Calculated properties

Formula & Symmetry & Case & Functional & Volume [Å³/atom] \\
\hline
hexagonal AlSn & P$\bar{6}$m2 & - & SevenNet-0 (machine-learned potential) & 25.2 \\
orthorhombic Pd$_{3}$Nb$_{2}$Se$_{8}$ & Pbam & +2% (001) biaxial strain & r2SCAN meta-GGA & 24.3 \\
ZrTiN2O & Cm & -1.6% uniaxial strain along [100] & MACE-MPA-0 (machine-learned potential) & 11.4 \\
orthorhombic Hf$_{2}$SnSiO$_{8}$ & Pmmm & - & DFT (PBEsol) & 11.3 \\